First-principles data

| Formula | Space group | Case | Functional | Remark | Result |
|---|---|---|---|---|---|
| transition state of the gas-phase reaction Hf(CH3O)(MeCp)2(CH3) + SiH3NHSiH3 → Hf(N(SiH3)2)(CH3O)(MeCp)2 + CH4 | - | singlet path; second reactant: a molecular model of an imide bridge; surface modeled: silicon nitride | ωB97X-D3(BJ) | - | distance between the Hf and C atoms of the bond being broken 2.52 Å; order of the breaking hafnium-carbon bond from Mayer analysis 0.74; distance between the H and N atoms of the bond being broken 1.25 Å; order of the breaking hydrogen-nitrogen bond from Mayer analysis 0.34; forming Hf–N bond length 2.26 Å; Mayer bond index for the forming Hf-N bond 0.60 |
| Co impurity in a Σ7 [-111](321) symmetric tilt boundary of BCC W | - | substituting for W, 2.66 solute atoms per nm² | DFT-LDA | the functionals differ on the solute's moment | μ(Co solute) 0.00 μ_B |
| amorphous SiO2 at a coverage of 4.1 OH/nm² after conversion of one O-H* site to O-Ru(CO)3(tmm·H)* by Ru(tmm)(CO)3 with no gaseous byproduct | - | reaction Ru(CO)3(tmm·H)* + H2 → Ru(CO)2(tmm·H)(H2)* + CO, 1.45 nm² cell, gas at 10 Pa | transition-state theory on rev-vdW-DF2//r2SCAN+rVV10 | not checked against measurements; a lower path may exist; one patch of a glass that a learned potential made; the ligand could probably leave far faster unaided; the slab has a lower form; with estimated vibrations | decadic logarithm of the rate coefficient in s⁻¹ for reaction out of the adsorbed state at 250 °C -3.1 |
| wz-AlN:Mg,Ti with 8.33% Mg and 8.33% Ti as percentages of all cation sites | - | (0001) film at +1% biaxial strain, one quasi-random Al40Mg4Ti4N48 cell | r2SCAN+rVV10 | not checked against measurements | piezoelectrically stiffened longitudinal sound velocity along the c axis 9.99 km s⁻¹ |
| reaction Zr(cyclo[CCHCHCHCH])(N(CH3)2)3* → Zr(N(CH3)2)3* + cyclo[CCHCHCHCH]* on Si-terminated ZrSi2(021) (axes c < a < b) | - | - | optB88-vdW//rev-vdW-DF2 | the same calculation in rev-vdW-DF2 missed its lab check | activation energy from the adsorbed reactant 1.21 eV |
| gaseous SnH(OMe) | - | name: hydrido(methoxo)tin | CCSD(T)//ωB97X-D3(BJ) | not checked against measurements | VIE 9.10 eV; IE_ad 8.65 eV; vertical electron affinity EA_v 0.72 eV; EA (adiabatic) 0.90 eV; VDE (anion) 1.01 eV |
| the gas-phase reaction Hf(CH3O)3Cp + cyclo[NHSiH2NHSiH2] → Hf(NHSiH2NHSiH2(cyclo[CHCHCHCHCH]))(CH3O)3 | - | second reactant: a molecular model of a silazane ring of two Si; surface modeled: silicon nitride | ωB97X-D3(BJ) | the new group bends back onto the metal, which a surface may not allow; a structure keeps a stray imaginary mode | ΔS of reaction at 1 bar and 298 K -170.9 J/(mol K); ZPE contribution to the enthalpy of reaction 3.7 kJ/mol |
| AlN (aluminium nitride) | - | cadmium-for-aluminum substitution (CdAl), net spin 1 μB at charge 0 and 0 μB at charge -1 | DFT (r2SCAN) | such values missed their lab check | E(q = 0, Req of q = -1) − E(q = 0, Req of q = 0) 0.41 eV; Huang–Rhys factor on the q = 0 potential energy surface, starting from the q = -1 structure 7.6; energy of the effective phonon mode at charge 0, 1D configuration coordinate for the 0/-1 transition 36 meV; E(q = -1, Req of q = 0) − E(q = -1, Req of q = -1) 0.50 eV; Huang–Rhys factor on the q = -1 potential energy surface, starting from the q = 0 structure 8.9; energy of the effective phonon mode at charge -1, 1D configuration coordinate for the 0/-1 transition 42 meV |
| glassy InGaZnO4 | - | O atom (neighbours Ga at 2.04 Å (which has 5 O), In at 2.08 Å (5 O), In at 2.09 Å (5 O), Zn at 2.26 Å (5 O); 2.48 Å from the defect) at interstitial H (charge -1; as H on metal; nearest metals Zn at 1.6 Å, Ga at 1.8 Å, Ga at 2.7 Å, In at 3.1 Å and Ga at 3.3 Å) | HSE06 on r2SCAN geometries | such values missed their lab check; a learned potential made the glass; usually not the lowest form at this charge | NQCC C_Q for ¹⁷O 3.95 MHz; η (EFG) 0.03 |
| pristine Cu(111) | - | reaction HfI4 → HfI3* + I* at a full inhibitor layer of acetic acid (bound by AcOH → C2H3O2* + ½ H2; 6.7 per nm²), 1.48 nm² cell, gas at 10 Pa | transition-state theory on r2SCAN+rVV10 | not checked against measurements; a higher saddle may lie on the way; from a constrained structure, not a true saddle; the inhibitors move aside, over an unknown barrier; the top may be a constrained point on the way into the layer; with estimated vibrations | log10(r_net / s⁻¹) per site at 150 °C, competing reactions neglected -4.3; log10(r_net / s⁻¹) per site at 250 °C, competing reactions neglected -3.9; log10(r_net / s⁻¹) per site at 350 °C, competing reactions neglected -3.6 |
| Ti(NH2)Br3* → Ti(HBr)(NH)Br2* on N/Ti-terminated TiN(100) | - | - | rev-vdW-DF2 | - | dTS(N-H), breaking bond 2.51 Å; dTS(Br-H), forming bond 1.44 Å; transition-state imaginary-mode wavenumber with immobile slab atoms, sign dropped 197 cm⁻¹; net atomic Bader charges summed over the adsorbate in the transition state -0.55 e; ΔE_ZPE‡ for the forward reaction -0.19 eV |
| Nb adatom on Ru(0001) | - | - | r2SCAN+rVV10 | this method missed its lab check on metal adatoms | adatom adsorption energy, E_ads = E(slab+atom) − E(slab) − E(atom) -6.864 eV |
| gas-phase electron-impact dissociative ionization CuCl(C2H4) + e⁻ → Cl⁺ + Cu(C2H4) + 2e⁻ | - | - | ωB97M-V//ωB97X-D3(BJ) | not checked against measurements | Eth (thermochemical, 0 K) 18.13 eV |
| the aqueous equilibrium [Zn(NH3)3(H2O)3]²⁺ + NH3 ⇌ [Zn(NH3)4]²⁺ + 3 H2O | - | - | PBE0-D3(BJ)/SMD//B3LYP-D4 with no outer waters | the same calculation in ωB97M-V/SMD missed its lab check; the method's mean absolute error on like measurements is 8.8 log units | log10 K_assoc at T = 25 °C 10.0 |
| the gas-phase dissociation ZrF3(NH2) → ZrF3 + NH2 | - | - | CCSD(T)//ωB97X-D3(BJ) | not checked against measurements | bond dissociation energy D_0 4.38 eV |
| Ge-terminated Si(001)-(2×1), clean apart from the reaction site, with Ge as the top atomic layer | - | reaction SiCl3* → SiCl2* + Cl* (decomposition of an adsorbed fragment; the group's Cl moves to a surface Ge atom that is two bonds from its site, and its Si atom bonds to a surface Ge atom that is two bonds from its site) at the two atoms of one dimer (Ge-SiCl3 and Ge-Cl), 2.36 nm² cell | rev-vdW-DF2//r2SCAN+rVV10 | r2SCAN+rVV10 missed its lab check on barriers; a state with two lone dangling bonds may have a lower, spin-polarized form | E_act 1.18 eV; reverse activation energy 0.64 eV |
| bare Mo(110) | - | reaction [C4H9O3P]H* + Hf(NMe2)4 → [C4H9O3P]Hf(NMe2)3* + HNMe2 (Hf(NMe2)4 = tetrakis(dimethylamido)hafnium) at a full inhibitor layer of butylphosphonic acid (bound by BuPO3H2 → PC4H10O3* + ½ H2; 5.9 per nm²), less one molecule per cell,, 1.54 nm² cell, gas at 10 Pa | transition-state theory on r2SCAN+rVV10 | not checked against measurements; a structure isn't fully relaxed; from a constrained structure, not a true saddle; the reference layer relaxed to a lower form; with estimated vibrations | kB T² d ln k/dT for the reaction from the adsorbed state at 250 °C 3.99 eV; log10 of the first-order pre-exponential factor for reaction of the adsorbed species in s⁻¹ at 250 °C 9.1; decadic logarithm of the rate coefficient in s⁻¹ for reaction out of the adsorbed state at 250 °C -29.4; decadic logarithm of the reaction probability per incident molecule at 250 °C -43.5 |
| monoclinic zirconium(IV) oxide | P2_1/c | chlorine-for-oxygen substitution complexed with an oxygen vacancy (ClO–VO), charge -2, spin 1/2, on the O site with 4 Zr at a mean 2.21 Å and the O site with 3 Zr at a mean 2.09 Å, about C1 symmetry, nucleus: Zr with 6 O at 2.10 to 2.30 Å, with the most spin | hybrid DFT (HSE06) | hardly checked against measurements for such a metal; much of the isotropic part may be the PAW potential's error; the isotropic part is numerically unsure by about 3 MHz; the orbital term is left out, and may be large; the isotropic part lacks core polarization | ⁹¹Zr Fermi contact term A_iso 28.1 MHz |
| H-capped silicon (100)-(2×1) surface, one H on each atom of the dimers | - | reaction GeCl4 → GeCl3* + Cl* (opening one of the surface's Si-Si bonds), 1.18 nm² cell | r2SCAN+rVV10 | this method missed its lab check on barriers; from a constrained structure, not a true saddle | activation energy from the adsorbed state 1.62 eV; saddle-point energy relative to the isolated reactants 1.29 eV |
| amorphous HfO2 with 6.7 F per nm² | - | ligand transfer F* + AlCl(CH3)2 → Cl* + AlF(CH3)2, which hands Cl to a top Hf atom (originally bonded to 5 F and 1 O), 1.19 nm² cell | RPBE//r2SCAN+rVV10 | r2SCAN+rVV10 missed its lab check on barriers; a higher saddle may lie on the way; a lower path may exist; one patch of a glass that a learned potential made; the barrier may be largely the molecule's release from another site; the surface is metastable, as it has a lower form | activation barrier relative to the adsorbed state 0.90 eV; ΔETS (relative to the separated reactants) 0.26 eV; Ea,rev (from the adsorbed products) 1.13 eV; overall barrier height with desorption, max(Ej − Ei) for state j after state i 0.96 eV |
| CH3CHCH2_ads → CH3CHCH_ads + H_ads on silicon-terminated Mo3Si(110) | - | - | harmonic transition-state theory on r2SCAN+rVV10//rev-vdW-DF2 | the same calculation in rev-vdW-DF2 missed its lab check on barriers | log10 of the forward rate constant in s⁻¹ at 200 °C 6.5; log10 of the forward rate constant in s⁻¹ at 300 °C 7.6; log10 of the forward rate constant in s⁻¹ at 400 °C 8.3; log10 of the backward rate constant in site⁻¹ s⁻¹ at 300 °C and unit coverages 7.4; log10 γ at 300 °C, γ = reaction probability per gas-surface collision -3.2 |
| acid dissociation [Zn(C5H7O2)(H2O)4]⁺ ⇌ [Zn(C5H7O2)(OH)(H2O)3] + H⁺ in water | - | ligand, in any protonation state: acetylacetonate | ωB97M-V/SMD//B3LYP-D4 with 12 explicit outer waters plus a DLPNO-CCSD(T) correction found without them | the same calculation in ωB97M-V/SMD missed its lab check; the method's mean absolute error on like measurements is 1.9 log units | acid ionization constant (pK_a) at 25 °C 8.9 |
| monoclinic (P21/c) Hf0.5Zr0.5O2 with Ca on 3.12% of the cation sites and compensating vacancies on 1.56% of the O sites | - | clamped to the polar phase's (001) plane at -2% biaxial strain, in its own lowest orientation, one quasi-random Zr16Hf15CaO63 cell | r2SCAN+rVV10 | - | mean Born dynamical charge of Ca 2.57 e; mean Born dynamical charge of Hf 5.16 e; mean Born dynamical charge of Zr 5.24 e; mean Born dynamical charge of O -2.60 e |
| OSG network (SiCOH) of composition Si30C10O55H30 with a third as many CH3 groups as silicon atoms | - | one Kr atom, at one cell's bottleneck, in a ring of 11 Si and 11 O atoms, centred 1.21 Å from the nearest atom of the undisturbed glass, closest contact Kr to H 2.64 Å, at the transition state | r2SCAN+rVV10 | the glass is a bond-switching model | highest harmonic normal-mode frequency of the gas species with the glass network fixed 130 cm⁻¹; 2nd largest harmonic wavenumber of the guest species with the host immobilized 80 cm⁻¹ |
| Al3Pd2La | P6/mmm | r2SCAN structure | PBEsol + Boltzmann transport with a constant relaxation time | the same calculation in r2SCAN missed its lab check on Hall coefficients for a constant mean free path | 295 K ordinary Hall coeff. (low field, B along a, − for electrons, + for holes) -0.048 ×10⁻¹⁰ m³/C; ordinary weak-field Hall coefficient at 295 K with the field along the c axis (negative for electron-like carriers) 1.49 ×10⁻¹⁰ m³/C; ordinary ⟨RH⟩ (295 K, B → 0, orientation average) 0.463 ×10⁻¹⁰ m³/C |
| α-PbO2-type TiO2 with 2 Al for Ti and 2 F for O in 8 formula units | - | lowest arrangement found, stress-free | DFT (PBEsol) | the same calculation in r2SCAN+rVV10 missed its lab check; these methods wrongly put other TiO2 phases below rutile; the α-PbO2-type cell's phonons weren't tested | energy relative to rutile 14.2 meV per formula unit |
| amorphous In-Ga oxide (In:Ga = 1:1) | - | Ga atom (bonded to 5 O; 2.57 Å from the defect) at an O vacancy (charge +2; the missing O was bonded to 1 In and 2 Ga; nearest metals Ga at 2.3 Å, Ga at 2.3 Å, Ga at 2.6 Å, Ga at 2.8 Å and In at 3.1 Å) | LAK on r2SCAN geometries | such values missed their lab check; a learned potential made the glass | ⁷¹Ga C_Q -23.8 MHz |
| Heusler InAg2La | - | r2SCAN structure | DFT (PBEsol) | the lattice has imaginary phonons at 295 K in one or more functionals | ρ₀λ product (constant mean free path approximation) 18.4 ×10⁻¹⁶ Ω m² |
| F on O's site in amorphous Ga-Zn oxide (Ga:Zn = 5:1) | - | at an O site originally bonded to Ga at 1.87 Å, Ga at 1.93 Å, Ga at 1.95 Å | HSE06 (relaxed in HSE06) | a learned potential made the glass; not checked against measurements; one site in one model; includes a lasting rearrangement of the glass | reaction energy for filling the oxygen vacancy with ½F2 (charge state 0 → +1, Fermi level at the CBM, negative if favorable) -4.19 eV; reaction energy for filling the oxygen vacancy with ½F2 (charge state +2 → +1, Fermi level at the CBM, negative if favorable) -5.01 eV |
| gas-phase dissociative ionization e⁻ + GaMe2(Me-amd) → GaMe2⁺ + Me-amd + 2 e⁻ | - | Me-amd: N,N'-dimethylacetamidinato | PBE0-D3(BJ)//ωB97X-D3(BJ) | not checked against measurements | Eth (thermochemical, 0 K) 9.95 eV |
| InP (indium monophosphide) | F-43m | Si_In at the (111) intrinsic stacking fault, charge +1, relative to its site in the bulk on the polar fault's lower-energy side | PBEsol on rescaled r2SCAN geometries (VASP) | not checked against measurements; uncertain by about 0.005 eV from the potential step across the fault | site energy at 0.4 Å from the fault center toward the cation face (hexagonal stacking) 0.026 eV; E_site (hexagonal stacking, 3.0 Å from the fault midplane toward the anion face) 0.056 eV; E_seg (cubic stacking, 3.9 Å from the fault midplane toward the cation face) -0.008 eV |
| Si4O5N2 with an amorphous structure | - | reaction Si-O + HF → Si-F + H-O of one molecule with one Si-O bond, at one 1.61 Å bond picked as typical, with the attacked Si bonded to 2 O and 2 N, and the leaving O to 2 Si at an angle of 167° to the bond | transition-state theory on r2SCAN+rVV10 | not checked against measurements; a learned potential made the glass; other bonds change too; may be several orders of magnitude too high; a higher saddle may lie on the way; no tunnelling or back reaction | log10 of the first-order rate constant in s⁻¹ at 25 °C for a molecule adjacent to the bond -12.0; log10 per-bond rate (s⁻¹, equilibrated with 1 bar of gas, 25 °C) -12.6 |